[LDA] PdSb5 (P-3m1): magnetic moment per atom = 0.0 μB per atom
[r2SCAN] Cu3Au-type HfPt3: magnetic moment per atom = 0.0 μB per atom
[r2SCAN] SrPd2As2 (I4/mmm): magnetic moment per atom = 0.0 μB per atom
[r2SCAN] LaNi4In (Cmmm): magnetic moment per atom = 0.0 μB per atom